Calculated properties

GGA-PBEsol predicts that Sc5GeSe3S2 (Cm, no. 8) has a volume of 20.4 Å³ per atom. r²SCAN predicts that the (010) surface of InGa2P2Sb (Cm) (8.2 Å film) has an electron affinity of 3.93 eV. HSE03+SOC gives the (100) face of PtCoW2 (I4/mmm, no. 139) (5.6 Å slab) a computed band gap of 0.00 eV. PET-MAD-S 1.6 (machine-learned potential) predicts that Pd(Ge)^{0} in PdGeTe (P213, no. 198) (24 atoms per supercell, pure elements as reference) has a formation energy of 0.90 eV. rVV10 predicts that Bi(Pt) (site 1 of 2) in Pt4TiSe10 (P-3m1, no. 164) (sublattice concentration 1/12) has a density of states within about 0.4 eV of the Fermi level of 0.348 states/eV per atom. GGA-PBEsol predicts that Ge(i)^{0} in RuPdCaGe2 (I-4m2, no. 119) (25 atoms per supercell, pure elements as reference) has a formation energy of 3.28 eV. GGA-PBEsol gives V(Cu)^{0} in CuCaSb (P63/mmc, no. 194) (24 atoms per supercell, pure elements as reference) a formation energy of 0.17 eV. r²SCAN gives Sc(Ti) in G-phase Al16Co7Ti6 (sublattice concentration 1/6) (remark: doubtful: it includes the strain energy of another functional's geometry) a substitution energy of -0.27 eV. HSE06 predicts that Sn(As) in In7As2Sb5 (C2/m, no. 12) (sublattice concentration 1/6) (remark: doubtful) has a substitution energy of 0.63 eV. B3LYP predicts that a neutral Ti vacancy in SrTiO3 (R-3c) (40-atom cell) (remark: doubtful) has a net spin moment of the cell of 4 μB. LDA predicts that the (110) surface of SnGe3 (Pmm2) (10.6 Å film, hydrogen-capped) has an ionization potential of 4.37 eV. GGA-PBEsol gives the (10-10) face of Nb3CN2 (P-62m, no. 189) (13.3 Å slab) a work function of 3.95 eV. HSE06 predicts that the (001) face of CrNaF6 (Fm-3m, no. 225) (12.2 Å slab) has a net magnetic moment of 0.12 μB per atom. HSE06 predicts that the (100) face of BiScO3 (P21/c, no. 14) (13.0 Å slab) has a computed smallest direct gap of 4.154 eV. OFR2 gives As(N) (site 2 of 2) in Hf8CN4 (R-3m, no. 166) (sublattice concentration 1/8) (remark: doubtful: it includes the strain energy of another functional's geometry) a substitution energy of 4.47 eV. LDA predicts that MoRaF6 (R-3m, no. 166) has a largest spin moment on one atom of 1.661 μB. HISS predicts that the (10-10) face of PtHfGe (P-62m, no. 189) (11.6 Å slab) has a work function of 3.80 eV. HSE06 predicts that O(i)^{0} in Sn3Ti5O (P63/mcm, no. 193) (36 atoms per supercell, pure elements as reference) (remark: doubtful: it includes the strain energy of another functional's geometry) has a formation energy of -2.46 eV. HSE06 gives Tl3Cs2I4Br (C2/m, no. 12) a mean distance from I to its 2 nearest neighbours of 3.484 Å and a mean distance from Br to its 2 nearest neighbours of 3.282 Å. PET-OMAD-S (machine-learned potential) gives Zn(Te)^{0} in Zn2SeTe (R3m, no. 160) (28 atoms per supercell, pure elements as reference) a formation energy of 3.15 eV. HISS predicts that the (010) face of Bi3TeSe3 (P21/m, no. 11) (4.0 Å slab) has a computed band gap of 0.00 eV. GGA-PBEsol predicts that Si(Ga)^{0} (4-fold site) in Ga3Pt4La2Si (P-4m2, no. 115) (30 atoms per supercell, pure elements as reference) has a formation energy of -0.47 eV. r²SCAN gives the (010) surface of YHOS (P21/m) (3.9 Å film) an ionization potential of 5.30 eV. GGA-PBEsol predicts that In(Ge) in Sn2GeSi2 (P-1, no. 2) (sublattice concentration 1/6) has a substitution energy of 0.36 eV. HSE06 gives Zn(Mg) (4-fold site) in Mg2SiO4 (Cmc21, no. 36) (sublattice concentration 1/12) (remark: doubtful: a label or description may not fit the structure that was computed) a mean distance from the doped site to its 4 nearest neighbours of 2.051 Å. PET-OMAD-S (machine-learned potential) gives V(Cu)^{0} in GaCu2PdSc4 (R-3m, no. 166) (32 atoms per supercell, pure elements as reference) a formation energy of 0.94 eV. OFR2 predicts that Be(Cd) in CdSiP2 (I-42d, no. 122) (sublattice concentration 1/8) (remark: doubtful: it includes the strain energy of another functional's geometry) has a substitution energy of 0.03 eV. r2SCAN+rVV10 predicts that the (11-20) face of Ni3Pd2Co3 (R3m, no. 160) (3.8 Å slab) (remark: doubtful: it includes the strain energy of another functional's geometry) has a surface energy of 2.37 J/m². PET-MAD-S 1.6 (machine-learned potential) predicts that Hg(In) in bct In (sublattice concentration 1/32) has a substitution energy of 0.06 eV. SevenNet-l3i5+D3(BJ) (machine-learned potential) gives Bi(Cd) in perovskite SnCdO3 (sublattice concentration 1/8) a substitution energy of 0.17 eV. HSE06 gives TiZrO4 (Pmn21, no. 31) a lattice constant a of 3.127 Å, a lattice constant b of 9.861 Å, a lattice constant c of 5.006 Å, a density of 4.369 g/cm³, a mean distance to the nearest neighbour of 1.971 Å and a mean distance from Ti to its 6 nearest neighbours of 1.988 Å. As measured, TiZrO4 (orthorhombic, Pbcn) has a density of 5.15 g/cm³ (theoretical density from unit cell). vdW-DF3-opt2 gives the (110) face of CuAu (I41/amd, no. 141) (12.0 Å slab) (remark: doubtful: it includes the strain energy of another functional's geometry) a surface energy of 1.48 J/m².